B3LYP-D4/C-PCM with no outer waters gives the uncharged aqueous species [Ce(C3H2O4)2(H2O)4] (square antiprismatic, singlet, ligand bound by 4 carboxyl O; ligand, in any protonation state: malonate) a shortest Ce–O bond distance to the ligand's carboxyl O of 2.255 Å, a length of the longest cerium–carboxyl oxygen bond of 2.264 Å, a shortest Ce–O(aqua) bond length of 2.534 Å and a longest Ce–O(aqua) distance of 2.583 Å.